Computed values

[MACE-MPA-0 (machine-learned potential)] rhombohedral Ca3NiO4 (R-3c): B0 = 95 GPa
[PBEsol+DMFT] orthorhombic Al5Fe3 (Cmmm): computed band gap = 0.00 eV
[AM05] orthorhombic Au2GeSe3 (Imm2): average volume per atom = 25.5 Å^3/atom
[vdW-DF-cx] trigonal HfPt3Se5Te3 (P3m1) (remark: doubtful: it includes the strain energy of another functional's geometry): heat of formation = -0.42 eV per atom
[vdW-DF3-opt2] orthorhombic N6WZr3 (Cmc21) (remark: doubtful: it includes the strain energy of another functional's geometry): heat of formation = -1.40 eV per atom
[r2SCAN meta-GGA] K2ZrTaO6 (Fm-3m): heat of formation = -2.80 eV per atom
[DFT (PBEsol)] Ca2BiInS5 (Cmc21), at 6 GPa: effective mass of electrons = 0.27 m0
[DFT (PBEsol)] A15 triniobium aluminide (Pm-3n), at 1.5 GPa: average volume per atom = 16.9 Å^3/atom